{"formula": "gaseous GaCl3(SMe2)", "case": "name: trichloro(dimethyl sulfide)gallium", "xc": "ωB97M-V//ωB97X-D3(BJ)", "energy of the optimised cation (weakly bound fragments) relative to the cation at the neutral geometry [eV]": -1.16}
{"formula": "gaseous NiS", "case": "name: nickel monosulfide", "xc": "ωB97M-V//ωB97X-D3(BJ)", "change in cation energy upon geometry optimization from the neutral structure [eV]": -0.03}
{"formula": "gaseous GeCl2(OH)2", "case": "name: dichlorodihydroxygermane", "xc": "ωB97M-V//ωB97X-D3(BJ)", "change in cation energy upon geometry optimization from the neutral structure [eV]": -0.77}
{"formula": "gaseous VO2", "case": "name: vanadium dioxide", "xc": "ωB97M-V//ωB97X-D3(BJ)", "change in cation energy upon geometry optimization from the neutral structure [eV]": -0.51}
{"formula": "gaseous MoCpMe(CO)", "case": "name: carbonyl(cyclopentadienyl)(methyl)molybdenum", "xc": "ωB97M-V//ωB97X-D3(BJ)", "remark": "a ground state's spin is unsure", "change in cation energy upon geometry optimization from the neutral structure [eV]": -0.85, "energy of the relaxed anion relative to the anion at the neutral geometry [eV]": -0.20}
{"formula": "gaseous Ga(Me-amd)", "case": "name: (N,N'-dimethylacetamidinato)gallium", "xc": "ωB97M-V//ωB97X-D3(BJ)", "change in cation energy upon geometry optimization from the neutral structure [eV]": -0.37}
{"formula": "gaseous CuEt", "case": "name: ethylcopper", "xc": "ωB97M-V//ωB97X-D3(BJ)", "change in cation energy upon geometry optimization from the neutral structure [eV]": -0.20, "energy of the relaxed anion relative to the anion at the neutral geometry [eV]": -0.02}
{"formula": "gaseous GeCl3(NCO)", "case": "name: trichloro(isocyanato)germane", "xc": "ωB97M-V//ωB97X-D3(BJ)", "change in cation energy upon geometry optimization from the neutral structure [eV]": -0.53, "energy of the relaxed anion relative to the anion at the neutral geometry [eV]": -1.46}
{"formula": "gaseous Nb(SH)4", "case": "name: tetrakis(sulfanyl)niobium", "xc": "ωB97M-V//ωB97X-D3(BJ)", "change in cation energy upon geometry optimization from the neutral structure [eV]": -0.46}
{"formula": "gaseous SeEtF", "case": "name: ethylfluoroselenium", "xc": "ωB97M-V//ωB97X-D3(BJ)", "change in cation energy upon geometry optimization from the neutral structure [eV]": -0.11}
{"formula": "gaseous AuMe3", "case": "name: trimethylgold", "xc": "ωB97M-V//ωB97X-D3(BJ)", "change in cation energy upon geometry optimization from the neutral structure [eV]": -0.41, "energy of the relaxed anion relative to the anion at the neutral geometry [eV]": -0.25}
{"formula": "gaseous SbCl4", "case": "name: antimony tetrachloride", "xc": "ωB97M-V//ωB97X-D3(BJ)", "change in cation energy upon geometry optimization from the neutral structure [eV]": -1.26, "energy of the relaxed anion relative to the anion at the neutral geometry [eV]": -0.93}
{"formula": "gaseous C4F10", "case": "name: decafluorobutane", "xc": "ωB97M-V//ωB97X-D3(BJ)", "change in cation energy upon geometry optimization from the neutral structure [eV]": -0.87}
{"formula": "gaseous Pt(CO)3", "case": "name: tricarbonylplatinum", "xc": "ωB97M-V//ωB97X-D3(BJ)", "change in cation energy upon geometry optimization from the neutral structure [eV]": -1.08, "energy of the relaxed anion relative to the anion at the neutral geometry [eV]": -0.14}
{"formula": "gaseous MoMeF2", "case": "name: difluoro(methyl)molybdenum", "xc": "ωB97M-V//ωB97X-D3(BJ)", "change in cation energy upon geometry optimization from the neutral structure [eV]": -0.39, "energy of the relaxed anion relative to the anion at the neutral geometry [eV]": -0.28}
{"formula": "gaseous BBr2", "case": "name: boron dibromide", "xc": "ωB97M-V//ωB97X-D3(BJ)", "change in cation energy upon geometry optimization from the neutral structure [eV]": -1.36, "energy of the relaxed anion relative to the anion at the neutral geometry [eV]": -0.73}